Simulation summary

DFT-PBE predicts that a (11$\bar{2}$0)-oriented slab of Al (aluminum) (about 10 Å thick, with Sc for the outermost Al) has a density of states N(E) averaged over approximately E$_F$ ± 0.2 eV of 0.938 states/eV per atom. DFT-PBEsol gives InAlAsSb [R3m] a theoretical E$_{LUMO}$ − E$_{HOMO}$ of 0.036 eV. MACE-MPA-0 (machine-learned potential) predicts that a (110)-oriented intermetallic PdNi$_3$ surface [Pmmm] (6.2 Å film) has a surface energy of 1.74 J/m². DFT-PBEsol predicts that the point defect Sn$_{\mathrm{In}}$ (site 2 of 3) in In$_3$Ga$_2$P$_3$As$_2$ [Cm] (1 in 9) (remark: doubtful: it includes the strain energy of another functional's geometry) has a substitution energy E$_{sub}$ of 0.84 eV. DFT (LDA) gives the point defect Mg$_{\mathrm{Al}}$ in wurtzite aluminum nitride (1 in 18) (remark: doubtful: it includes the strain energy of another functional's geometry) a substitution energy E$_{sub}$ of 3.85 eV. DFT-PBEsol predicts that the point defect W$_{\mathrm{Ti}}$ in titanium molybdenum nitride (TiMoN$_2$) [P$\bar{6}$m2] (1 in 9) has a substitution energy E$_{sub}$ of 3.08 eV. revTPSS gives a sheet of MnBi2Te4 [R-3m] (2 layers) a CBM depth below vacuum of 4.02 eV. DFT (LDA) predicts that a 2D sheet of tantalum palladium sulfide (Ta$_2$PdS$_6$) [C2/m] (2 layers) has an E$_{vac}$ − E$_F$ of 5.78 eV. DFT (LDA) predicts that a (100)-oriented Cu2Sb-type manganese aluminum germanide surface [P4/nmm] (7.7 Å film) has an E$_{vac}$ − E$_F$ of 4.58 eV. HSE06@PBE gives a (11$\bar{2}$0)-oriented Al$_2$PAs surface [R3m] (15.8 Å film) a theoretical E$_g$ (direct) of 2.224 eV. DFT-PBE gives Ga substituting for Ge (3-fold site) in GeSiCSn [R3m] (1 in 8) a density of states N(E) averaged over approximately E$_F$ ± 0.4 eV of 0.239 states/eV per atom. DFT (LDA) predicts that Y$_2$Sc$_2$AlInN$_6$ [Cm] (remark: doubtful: it includes the strain energy of another functional's geometry) has an enthalpy of mixing ΔH$_{mix}$ from the C2/m end members Y$_2$Sc$_3$InN$_6$ and Y$_2$Al$_3$InN$_6$ of 39.57 meV per atom. DFT-PBE predicts that the (11$\bar{2}$0) surface of tin germanide (SnGe$_3$) [R3m] (6.4 Å film, hydrogen-capped) has a CBM depth below vacuum of 3.75 eV. MACE-MPA-0 (machine-learned potential) gives a neutral Y vacancy in AlB2-type YB2 [P6/mmm] (24-atom cell, Y-rich) a formation energy of 3.71 eV. DFT (LDA) predicts that a sheet of tetradymite (Bi2Te2S) [R-3m] (2 layers) has an electron band mass of 0.08 m0. DFT (r2SCAN) gives a (001)-oriented C11b niobium disilicide surface (8.2 Å film) (remark: doubtful: it includes the strain energy of another functional's geometry) a surface energy of 1.85 J/m². DFT (r2SCAN) gives titanium tin selenide (TiSn$_2$Se$_6$) [R$\bar{3}$] a density of states N(E) averaged over approximately E$_F$ ± 0.2 eV of 0.303 states/eV per atom. DFT-PBEsol predicts that tungsten aluminum carbide (W$_3$AlC$_2$) [P6$_3$/mmc] (remark: doubtful: it includes the strain energy of another functional's geometry) has a formation enthalpy of 0.08 eV/atom. MACE-MPA-0+D3(BJ) (machine-learned potential) predicts that CeZrO$_2$S$_2$ [R3m] has an average volume per atom of 18.3 Å3/atom. r2SCAN+rVV10 gives a 2D sheet of GeBi$_2$Se$_2$Te$_2$ [R3m] (2 layers) (remark: doubtful) a CBM depth below vacuum of 5.19 eV. PBE+D3(BJ) gives a 2D sheet of BiSbS$_3$ [R3m] (3 layers) an energy of cleavage of 0.36 J/m². RPBE gives the (111) surface of L12 Pt3Mn [Pm-3m] (6.8 Å film) (remark: doubtful: it includes the strain energy of another functional's geometry) a surface energy of 1.41 J/m². vdW-DF-cx gives tungsten molybdenum nitride (WMo$_3$N$_4$) [P$\bar{6}$m2] a density of states N(E) averaged over approximately E$_F$ ± 0.4 eV of 0.388 states/eV per atom. DFT-PBE predicts that MgCdZn2O4 [I4/mmm] (remark: doubtful: the cell and its end members may not have kept one structure) has an enthalpy of mixing ΔH$_{mix}$ from the P4/mmm end members MgZnO$_2$ and CdZnO$_2$ of 16.41 meV per atom. DFT (LDA) predicts that the (11$\bar{2}$0) surface of hafnium titanium carbide (HfTiC) [R3m] (4.7 Å film) has a theoretical E$_{gap}$ of 0.00 eV. PBE0@PBE predicts that a (10$\bar{1}$0)-oriented slab of InN (indium nitride) (about 12 Å thick, with Ga for the outermost In) has a theoretical E$_g$ (direct) of 1.468 eV. DFT-PBE gives a (100)-oriented Al$_3$B$_2$P$_5$ surface [Imm2] (3.6 Å film) a valence band maximum below the vacuum level of 5.64 eV. CHGNet 0.3.0 (machine-learned potential) gives a (110)-oriented intermetallic CoNiAl$_2$ surface [P4/mmm] (8.0 Å film) a surface energy of 1.23 J/m². DFT-PBEsol predicts that low-cristobalite gallium phosphate has a modulus of rigidity (Hill average) of 23.67 GPa, a modulus of elasticity (Hill average) of 48.57 GPa, a Poisson's ratio (Voigt–Reuss–Hill average) of 0.026, a longitudinal sound velocity v$_l$ (polycrystalline) of 3.902 km s⁻¹, a transverse elastic wave velocity in the polycrystal of 2.722 km s⁻¹ and a Θ$_D$ (elastic) of 363.0 K. DFT-PBE gives the (010) surface of magnesium beryllium oxide (MgBe$_3$O$_4$) [Cm] (7.1 Å film) a CBM depth below vacuum of 1.91 eV. HSE06@PBE predicts that the (11$\bar{2}$0) surface of gallium aluminum nitride (GaAlN$_2$) [P3m1] (4.8 Å film) has a CBM depth below vacuum of 3.60 eV. DFT-PBE predicts that a (10$\bar{1}$0)-oriented ZrSiC$_2$ surface [P6$_3$mc] (8.6 Å film) has a valence band maximum below the vacuum level of 2.80 eV.